ωB97M-V//ωB97X-D3(BJ) predicts that dissociative ionization of gas-phase ZrClI by electron impact to give ZrI⁺ + Cl + 2e⁻ (remark: not checked against measurements) has a thermodynamic threshold (T = 0 K) of 11.79 eV. r2SCAN+rVV10 gives a C atom (in C2H5; bonded to 3 H and C) of reacted ZnEt2 (split into C2H5Zn (on Ir) and C2H5 (on Ir)) on Ir(111) (clean surface) (surface coverage 0.98 nm⁻²) (remark: other products may be lower) a d(C–H) of 1.10 Å, a d(C–C) of 1.51 Å and a height z (z = 0 at the top heavy atom of the adsorbate-free surface) of 2.9 Å. r2SCAN+rVV10 predicts that the (11-20)-plane 180° domain wall of wz-GaN (a-plane (armchair) inversion domain boundary, +5% basal-plane biaxial strain) (remark: this method missed its lab check) has an excess length normal to the domain wall of 6 pm. ωB97M-V//ωB97X-D3(BJ) gives the gas-phase ion-pair formation e⁻ + SiH2(NMe3) → SiH(NMe3)⁺ + H⁻ + e⁻ (remark: not checked against measurements) a thermodynamic threshold (T = 0 K) of 8.40 eV. r2SCAN meta-GGA gives a Zn atom (bonded to 4 O; 3.00 Å from the defect) at interstitial H (charge -1; as H on metal; nearest metals Zn at 1.8 Å, In at 1.9 Å, Zn at 2.0 Å, Zn at 3.0 Å and In at 3.1 Å) in a-In-Zn-O (cation ratio In:Zn = 1:1) (remark: not checked against measurements; a learned potential made the glass; it may ionize in a larger cell; usually not the lowest form at this charge; without the cell's charged background, about 0.2 eV higher per unit of positive charge; with the core hole its sign may differ) an initial-state zinc 1s core-electron binding energy minus its mean value in the film without defects of -0.24 eV and an initial-state Zn 1s core-level binding energy shift relative to the same atom in the defect-free structure of 0.01 eV. r2SCAN+rVV10 predicts that the band of the Ge-Si stretch of Si bonded to three Cl and Ge (mixed with the skeletal bend at Si bonded to three Cl and Ge; symmetric Si-Cl stretch of Cl bonded to Si; one mode per cell) at the reacting site after the step SiCl2(g) + Cl* → SiCl3* (at a surface Ge atom next to Ge) on Cl:Si(001)-2×1 (cell covering 2.4 square nanometres) (remark: the product may have lower forms) has a harmonic frequency of 326 cm-1. r2SCAN+rVV10 predicts that the reaction Si-O + HF → Si-F + H-O of one molecule with one Si-O bond in Si40O70 model of amorphous SiOₓ with x = 1.75 (averaged over 3 representative bonds) (remark: barely checked against measurements; the glass is a bond-switching model; probably about 0.2 eV too low, to judge by coupled cluster on molecules; at some sites the attacked bond doesn't fully break; at some sites a higher saddle may lie on the way) has a ΔE‡ (relative to the separated gas molecule and glass) of 0.99 eV and an E_act with respect to the molecule's most favorable state next to the bond of 1.46 eV. ωB97M-V/SMD//B3LYP-D4 gives the aqueous cleavage of the Si-Si bond of SiH(OH)-SiH2 in the ring SiH(OH)(SiH2)3 (a cluster model of amorphous silicon) by HF2⁻ (3 added explicit waters, c(etchant) = 1 mol/L, along the associative path) (remark: this method missed its lab check) a ΔG_RC relative to isolated reactants (T = 25 °C) of 23.9 kJ/mol, a ΔG of TS1 for Si-F bond formation at 25 °C with respect to the separate reactants of 43.3 kJ/mol, a free-energy difference at 25 °C (first intermediate, an adduct, minus separated reactants) of 21.8 kJ/mol, a Gibbs free energy of TS2 (Si–Si bond cleavage) relative to the separated reactants at 25 °C of 24.3 kJ/mol, a Gibbs energy of the 2nd intermediate with respect to the infinitely separated reactants at 25 °C (bond ruptured, new group attached to the centre) of -5.4 kJ/mol and a Gibbs energy ΔG of transition state 3 (involving 2 hydrogen transfers) at 25 °C referenced to the reactants at infinite separation of 5.8 kJ/mol. ωB97M-V//r2SCAN+rVV10 predicts that bis(acetylacetonato)dioxomolybdenum adsorbed on a full inhibitor layer of acetylacetone (enol) (bound by Hacac + NH2* → C5H7O2* + NH3; 3.4 per nm²), less one molecule per cell, on amorphous Si3N4 with 4.3 NH2 and 4.3 NH per nm² (1.16 nm² cell) (remark: not checked against measurements; crowded by its periodic images; one patch of a glass that a learned potential made; the slab has a lower form) has a molecular ΔE_ads (negative for binding) of -1.17 eV. r2SCAN meta-GGA gives a Ga atom (bonded to 4 O; 3.14 Å from the defect) at interstitial H (charge -1; as H on metal; nearest metals Ga at 1.7 Å, In at 2.3 Å, Ga at 2.5 Å, In at 2.8 Å and In at 3.1 Å) in a-In-Ga-O (cation ratio In:Ga = 1:5) (remark: not checked against measurements; a learned potential made the glass; usually not the lowest form at this charge; without the cell's charged background, about 0.2 eV higher per unit of positive charge; with the core hole its sign may differ) an initial-state gallium 1s core-electron binding energy minus its mean value in the film without defects of 0.00 eV and an initial-state Ga 1s core-level binding energy shift relative to the same atom in the defect-free structure of -0.05 eV. r2SCAN+rVV10 gives the reaction Si-O + HCl → Si-Cl + H-O of one molecule with one Si-O bond in organosilicate glass (SiCOH) with two methyl groups to three Si (modelled as Si27C18O45H54) (at one 1.62 Å bond picked as typical, with the attacked Si bonded to 3 O and 1 C, and the leaving O to 2 Si at an angle of 150° to the bond, before the molecule comes) (remark: the glass is a bond-switching model) a net Bader charge of the silicon atom under attack of 3.16 e and a leaving O Bader charge of -1.64 e. rev-vdW-DF2 gives the band of the rock of CH3 bonded to C (mixed with the C-C stretch of CH3 bonded to C; the 3rd highest in wavenumber of 4 such; 2 modes per cell) at the reacting site after the step N-H* + Hf(NEtMe)4 → N-Hf(NEtMe)3* + HNEtMe on α-cristobalite SiO2(101) slab bearing 4.9 NH2 per square nanometer of surface (cell covering 1.6 square nanometres) (remark: not checked against measurements; one of several forms of this termination; the product may have lower forms) an IR band intensity per simulation cell (electric field along the surface normal) of 16 km/mol. optB88-vdW//rev-vdW-DF2 gives Ru4Al13 (C2/m) (remark: not checked against measurements) a harmonic-level free energy change on formation from the elements at 200 °C of -0.515 eV atom⁻¹, a harmonic-level free energy change on formation from the elements at 300 °C of -0.512 eV atom⁻¹ and a harmonic-level free energy change on formation from the elements at 400 °C of -0.509 eV atom⁻¹. PW6B95-D3(BJ)//ωB97X-D3(BJ) predicts that the gas-phase reaction SiCl3(CH2CH2CH3) + cyclo[OSiH2OSiH2OSiH2] → SiCl2(CH2CH2CH3)(OSiH2OSiH2OSiH2Cl) (second reactant: a molecular model of a siloxane ring of three Si; surface modeled: silica) (remark: not checked against measurements; part of the path wasn't followed, so the barrier may be higher) has a singlet TS enthalpy relative to isolated reactants (T = 298 K) of 106.4 kJ/mol. r2SCAN+rVV10 gives the removal of one surface atom as Ru(g) on clean RuAl(110) surface after uptake of 4.0 N atoms/nm² (simulation cell with a 1.00 nm² cross-section parallel to the surface) (remark: not checked against measurements; an upper bound; r2SCAN+rVV10's magnetism here may be an artefact) a minimum removal energy over the sites sampled, any ligands coming from the surface of 8.32 eV. RPBE//r2SCAN+rVV10 gives the reaction TiCl3* → TiCl2* + Cl* (further dissociation; following TiCl4 → TiCl3* + Cl*; the grafted Ti is bonded to three Rh of the surface) on uncovered Rh(111) surface (cell cross-section 0.99 nm² parallel to the surface) (remark: not checked against measurements; its electronic state is in doubt; r2SCAN+rVV10's magnetism here may be an artefact) an energy change of the reaction of 0.47 eV and a reaction energy for forming the product at the most favorable site found of 0.21 eV. r2SCAN meta-GGA gives Mg substituting for Al at the Σ5 (210)[001] symmetric tilt grain boundary in L12 Al3Sc (one solute atom per 1.12 nm²) (remark: not checked against measurements) a Rice-Wang change in work of separation per solute atom, solute at its most stable site on either fracture surface (negative if embrittling) of -0.39 eV, a ΔW_sep per unit area with the solute on its preferred fracture surface, at the most stable site of -0.06 J/m² and a surface segregation energy from a substitutional site in bulk Al3Sc, solute at its most stable site on either fracture surface (negative if bound) of -0.58 eV. RPBE//rev-vdW-DF2 gives SiC adsorbed on IrAl(110) exposing both Al and Ir atoms (remark: the same calculation in rev-vdW-DF2 missed its lab check) a ΔE_f (vs. CH4(g), SiH4(g), H2(g)) of 2.39 eV. HISS predicts that an interstitial O2 molecule in a-InZnO with In:Zn = 1:2 (void-adjacent site where it sits as triplet O2 in charge state 0, neither O bonded to a metal, E_F at the CBM, relative to O2 gas) (remark: a learned potential made the glass; not checked against measurements, and a related check on crystals missed; without dispersion; one site in one model) has an E_form, charge state 0 of 1.16 eV, an E_form, charge state -1 of 0.24 eV and an E_form, charge state -2 of -0.90 eV. PBE0-D3(BJ)/SMD//B3LYP-D4 predicts that the aqueous cleavage of the Ge-Ge bond of Ge(GeH3)(OH)2-GeH3 (a cluster model of germanium) by water (helped by F⁻) (3 further explicit waters, etchant at 1 mol/L, an alternative to the lowest path found, associative path) (remark: this method missed its lab check; ωB97M-V's barriers for Ge and SiGe are far above those from measured etch rates) has a Gibbs free energy barrier at 25 °C (largest rise from the reactants or any preceding minimum) of 112.4 kJ/mol. r2SCAN ΔSCF on r2SCAN+rVV10 geometries predicts that a Cl atom (in Cl3Hf; bonded to Hf; one of 3 alike) of the adsorbed product of the step HfCl4 → HfCl3* + Cl* on bare Cu(111) (coverage 1.14 per nm²) (remark: its lab check passed, but had no case like this; the product may have lower forms) has a Cl 2p3/2 core-level binding energy relative to E_F (calibrated against one experimental peak) of 198.88 eV. optB88-vdW//rev-vdW-DF2 gives SiHCH3 on the (110) surface of tungsten (remark: the same calculation in rev-vdW-DF2 missed its lab check; some starts fell apart, so it may be short-lived) a ΔE_f (vs. CH4(g), SiH4(g), H2(g)) of -1.68 eV. GGA-PBEsol gives perovskite BaTiO3 with 1 N and 1 F both substituting for O per 8 formula units (stress-free Cm structure, most stable atomic arrangement found) (remark: not checked against measurements) a lowest zone-centre optical mode frequency (40-atom cell, LO–TO splitting neglected) of 93 cm-1 and a highest zone-centre optical phonon frequency in the 40-atom cell without LO-TO splitting of 883 cm-1. RPBE gives hexagonal zirconium diboride (ZrB2) (P6/mmm) (AlB2-type phase, under pure shear stress on (11-20) along [0001]) (remark: past the first instability in r2SCAN) a τ_true(γ = 24.5%) of 44.1 GPa, a τ_true(γ = 28%) of 45.6 GPa, a τ_true(γ = 31.5%) of 45.4 GPa and a τ_true(γ = 35%) of 43.6 GPa. ωB97M-V//ωB97X-D3(BJ) gives gaseous BaMe (name: methylbarium) a Ba-centred 6s character of the orbital holding the additional electron in the structurally relaxed anion of 86 %, an excess-electron MO fraction outside the free atoms' occupied AO shells (optimized anion) of 12 % and an rms radius of the anion orbital holding the extra electron after geometry relaxation of 3.5 Å. ωB97M-V//ωB97X-D3(BJ) predicts that the gas-phase dissociative electron attachment e⁻ + ZnMe(OPh) → Zn(OPh) + CH3⁻ (remark: not checked against measurements) has a thermodynamic threshold (T = 0 K) of 3.23 eV. transition-state theory on ωB97M-V//r2SCAN+rVV10 gives the reaction WCl5 → WCl4* + Cl* on OH-terminated amorphous Al2O3 (7.2 OH nm⁻²) (1.11 nm² periodic slab, gas held at 10 Pa) (remark: r2SCAN+rVV10 missed its lab check on sticking probabilities; a higher saddle may lie on the way; an unconfirmed saddle; includes a surface proton's move; one patch of a glass that a learned potential made; other bonds change too; the adsorbed molecule has a nearly broken bond; the product can fall back, so it assumes a further step that takes 1 s; the product is barely a minimum; the slab has a lower form; with estimated vibrations) a lg(r_net / s⁻¹) per site, competing pathways excluded, T = 150 °C of -4.4, a lg(r_net / s⁻¹) per site, competing pathways excluded, T = 250 °C of -3.4, a lg(r_net / s⁻¹) per site, competing pathways excluded, T = 350 °C of -2.8 and a lg(r_net / s⁻¹) per site, competing pathways excluded, T = 450 °C of -2.4. r2SCAN+rVV10//rev-vdW-DF2 predicts that the decomposition of adsorbed CHCHCH to adsorbed C2H2 and CH over Ni/Si-terminated NiSi(111) with 13.0 preadsorbed silicon atoms per square nanometer (1.16 nm² of surface per periodic cell) (remark: not checked against measurements) has a Δ_rE for separately adsorbed species of 0.12 eV. scalar-relativistic r2SCAN gives an isolated pair of neutral Li and As atoms (lowest electronic state found, classical scattering by the repulsive part of the potential, Li striking As at rest, by laboratory energy) (remark: not checked against measurements) a stopping cross section due to elastic nuclear collisions at 109 eV of 28.7 eV Å², a stopping cross section due to elastic nuclear collisions at 328 eV of 44.3 eV Å², a stopping cross section due to elastic nuclear collisions at 1093 eV of 58.5 eV Å² and a stopping cross section due to elastic nuclear collisions at 3278 eV of 66.2 eV Å². transition-state theory on r2SCAN+rVV10 gives the reaction Si-H + H2O → Si-OH + H2 of one molecule with one Si-H bond in amorphous Si46N32C26H28 (SiCN:H, [H] = 21 at.%) (at one 1.49 Å bond picked for a low transition state and for a low product, with the attacked Si bonded to 1 H and 3 N, and the leaving H to 1 Si) (remark: not checked against measurements; the glass is a bond-switching model; this glass's gap and easiest reactions may be those of defects; may be several orders of magnitude too high; no tunnelling or back reaction) a log10 of the rate constant in s⁻¹ from the pre-reaction complex at 25 °C of -10.9 and a decadic logarithm of the rate in s⁻¹, normalised per bond, with the dissolved molecules in equilibrium with 1 bar of gas at 25 °C of -10.9. rev-vdW-DF2 gives MoH(CO)* dissociation into MoH* and CO* on Mo(110) (remark: this method missed its lab check) an activation energy (E_a) relative to the adsorbed reactant state of 0.63 eV. HISS predicts that N_O in a-InGaZnO4 (O site coordinated by one Ga (1.89 Å), two Zn (2.07, 2.15 Å) and one In (2.13 Å) in the pristine host, Fermi level at CBM, relative to ½N2 and ½O2) (remark: a learned potential made the glass; not checked against measurements, and a related check on crystals missed; one site in one model) has an E_form, charge state +1 of 5.92 eV and an E_form, charge state -1 of 3.85 eV.